Simulation summary

Within ωB97X-D3(BJ), the gas-phase protolysis TaH(CH3)2Cl2 + H2 → TaH2(CH3)Cl2 + CH4 is found to have a R_Ta–C (reacting bond in reactant 1) of 2.13 Å, a first-reactant Mayer bond order for the Ta–C bond that undergoes reaction of 1.10, a Hirshfeld charge of Ta in the first reactant of 0.63 e, a r_H–H (reacting bond, reactant 2) of 0.76 Å and a MBO of the reacting H–H bond in reactant 2 of 1.00.
Within ωB97X-D3(BJ), the gas-phase protonolysis TS for Ta(CH3)3Cl2 + HCOOH → Ta(HCOO)(CH3)2Cl2 + CH4 (S = 0 pathway) is found to have a bond-breaking Ta···C distance of 2.37 Å, a Mayer bond order for the Ta-C bond being cleaved of 0.73, a bond-breaking H···O distance of 1.14 Å, a Mayer bond order for the H-O bond being cleaved of 0.59, a d(Ta–O) of the forming bond of 2.19 Å and a Mayer bond order between the bond-forming Ta and O atoms of 0.48.